Computed values

At the BEEF-vdW on rev-vdW-DF2 geometries level, an ordered monolayer of the carboxylic acid C13H26O2 (R-COOH → RCOO* + ½ H2, R = dodecyl) on bare Ti(0001) surface (remark: not checked against measurements; r2SCAN+rVV10's magnetism here may be an artefact; a small difference, which magnifies errors; at one density or more, a carboxylate has bent over, and binds through its carbon too; at one density or more, without spin, though the layer may be magnetic) shows a reaction energy ΔE_r per molecule inserted into the monolayer (from 3.85 to 4.49 molecules/nm², negative if downhill) of -4.2 eV and a reaction energy ΔE_r per molecule inserted into the monolayer (from 4.49 to 5.39 molecules/nm², negative if downhill) of -1.7 eV.